Calculated properties

SnBiSbTe4 (space group No. 160), atomically thin sheet, 2-layer by rev-vdW-DF2 (remark: doubtful) => ionization energy 5.04 eV
B1 lithium fluoride, (001) slab, 10.0 Å thin film by HSE06@PBE => ionization energy 9.44 eV; vs experimental value: LiF (Fm-3m): ionisation energy = 12.3 eV (approximate; called work function, vacuum level to valence band top)